First-principles data

TiNbO4 (Cmmm), (100) surface, 6.6 Å film by DFT-PBE → surface energy 0.52 J/m^2
CoPd (P63/mmc), (10-10) surface, 6.9 Å film by MEAM (force field) → surface energy 1.87 J/m^2
trigonal Cd2SSe(11-20) (P3m1), slab thickness = 8.6 Å by DFT-PBE → surface energy 0.26 J/m^2
CoCu (P-6m2), (11-20) surface, 6.2 Å film by DFT-PBE → surface energy 1.92 J/m^2
orthorhombic TiNb2CN2(010) (Imm2), slab thickness = 6.5 Å by PET-MAD-S 1.6 (machine-learned potential) → surface energy 1.38 J/m^2
orthorhombic TiMoCo2Si2(100) (Pmn21), slab thickness = 7.2 Å by DFT-PBE → surface energy 2.89 J/m^2
YPtGa (P-62m), (10-10) surface, 6.3 Å film by DFT-PBEsol → surface energy 1.64 J/m^2
orthorhombic La3Sc(100) (Imm2), slab thickness = 3.6 Å by PET-OMat-S (machine-learned potential) → surface energy 0.88 J/m^2
monoclinic Ge2STe(010) (Cm), slab thickness = 11.9 Å by DFT-PBEsol → surface energy 0.32 J/m^2
orthorhombic Al2SeS(100) (Pmn21), slab thickness = 7.5 Å by DFT-PBE → surface energy 0.55 J/m^2
alpha-SnS (Pnma), (010) surface, 8.1 Å film by DFT-PBEsol → surface energy 0.42 J/m^2
monoclinic Mo2CoS4(100) (C2/m), slab thickness = 16.9 Å by DFT-PBE → surface energy 2.28 J/m^2
MgZnSSe (R3m), (11-20) surface, 10.0 Å film by DFT-PBEsol → surface energy 0.47 J/m^2
monoclinic Be3Cu(001) (C2/m), slab thickness = 6.4 Å by PET-OMAD-S (machine-learned potential) → surface energy 2.16 J/m^2
tetragonal InGa2Al2As5(100) (I-4m2), slab thickness = 8.1 Å by PET-OMAD-S (machine-learned potential) → surface energy 0.65 J/m^2
monoclinic Ge2BiSbTe5(010) (Cm), slab thickness = 6.2 Å by DFT-r2SCAN (remark: doubtful: it includes the strain energy of another functional's geometry) → surface energy 0.11 J/m^2
orthorhombic CsO3Cl(100) (Pmn21), slab thickness = 9.8 Å by MACE-MPA-0 (machine-learned potential) → surface energy 0.22 J/m^2
tetragonal TaSiAs(100) (P4/nmm), slab thickness = 7.0 Å by DFT-r2SCAN → surface energy 2.03 J/m^2
trigonal Cu2InScO4(11-20) (P-3m1), slab thickness = 4.9 Å by DFT (LDA) (remark: doubtful: it includes the strain energy of another functional's geometry) → surface energy 1.31 J/m^2
rhombohedral CaPbTe2(11-20) (R-3m), slab thickness = 9.0 Å by TPSS (remark: doubtful: it includes the strain energy of another functional's geometry) → surface energy 0.40 J/m^2
tetragonal WCu(110) (P4/mmm), slab thickness = 3.7 Å by PET-OMAD-S (machine-learned potential) → surface energy 2.37 J/m^2
monoclinic HfTiSi2(010) (P21/m), slab thickness = 7.4 Å by optB86b-vdW (remark: doubtful: it includes the strain energy of another functional's geometry) → surface energy 2.15 J/m^2
orthorhombic MgZn2O3(001) (Immm), slab thickness = 9.0 Å by DFT-PBE → surface energy 1.80 J/m^2
tetragonal Ca2ZnN2(110) (I4/mmm), slab thickness = 10.0 Å by PBE+D3(BJ) (remark: doubtful: it includes the strain energy of another functional's geometry) → surface energy 0.89 J/m^2
α-quartz SiO2(0001), slab thickness = 7.3 Å by PBEsol+D3 (remark: doubtful: it includes the strain energy of another functional's geometry) → surface energy 2.55 J/m^2 [expt.: SiO2 (quartz, P3121): mean surface energy = 0.78 J/m² (powder)]
hexagonal Co3Ir(0001) (P63/mmc), slab thickness = 8.2 Å by DFT-PBEsol (remark: doubtful: it includes the strain energy of another functional's geometry) → surface energy 2.60 J/m^2
trigonal HgZn3S4(11-20) (P3m1), slab thickness = 5.8 Å by PBE+D3(BJ) (remark: doubtful: it includes the strain energy of another functional's geometry) → surface energy 0.53 J/m^2
SnGeSeTe (R3m), (11-20) surface, 6.4 Å film by DFT-PBE → surface energy 0.31 J/m^2
monoclinic Ag2CO3(001), slab thickness = 14.8 Å by DFT-r2SCAN → surface energy 0.52 J/m^2
Ga2AlP2As (P3m1), (11-20) surface, 7.8 Å film by DFT-r2SCAN (remark: doubtful: it includes the strain energy of another functional's geometry) → surface energy 0.86 J/m^2
rutile GeO2(100), slab thickness = 11.1 Å by PET-OMat-S (machine-learned potential) → surface energy 0.84 J/m^2
PdNiIn3 (P3m1), (11-20) surface, 8.9 Å film by DFT-PBEsol → surface energy 1.05 J/m^2